Q: What does DFT-PBEsol give for In_Sn in Sn2Si3C2Ge3 (C2, #5) (on 1 of 6 sublattice sites)?
A: The average DOS within approximately ±0.4 eV of the Fermi level is 0.215 states/eV per atom.

Q: What does DFT-PBEsol give for Pb substituting for Pt (site 2 of 2) in Pt3Ni5 (C2/m) (1 in 9)?
A: The average DOS within approximately ±0.4 eV of the Fermi level is 1.453 states/eV per atom, the spin polarisation in the vicinity of the Fermi level is -50.35 %, the net spin magnetic moment per cell is 10.83 μ_B and the maximum local spin moment is 0.727 μ_B.

Task: estimate the DFT-PBEsol result for As_P in BaCu2P4 (Fddd, #70) (on 1 of 24 sublattice sites).
Answer: average DOS within approximately ±0.4 eV of the Fermi level 0.186 states/eV per atom

Task: estimate the HSEsol result for Pb substituting for Ga (4-fold site) in BaGa4 (I4/mmm) (1 in 20).
Answer: average DOS within approximately ±0.4 eV of the Fermi level 0.204 states/eV per atom

Q: What does DFT-PBEsol give for ScNi4Ga (Cmmm, #65)?
A: The average DOS within approximately ±0.4 eV of the Fermi level is 0.688 states/eV per atom.

Task: estimate the r2SCAN+SOC result for neutral Si_Ge in TaWGe2Si2 (P4/mmm, #123) (24-atom simulation cell).
Answer: average DOS within approximately ±0.4 eV of the Fermi level 0.226 states/eV per atom

Task: estimate the DFT-r2SCAN result for TiIrSi (Pnma).
Answer: average DOS within approximately ±0.4 eV of the Fermi level 0.608 states/eV per atom

Q: What does DFT-PBEsol give for B_C in Ti4InSiC2 (P-6m2, #187) (on 1 of 8 sublattice sites)?
A: The average DOS within approximately ±0.4 eV of the Fermi level is 0.383 states/eV per atom.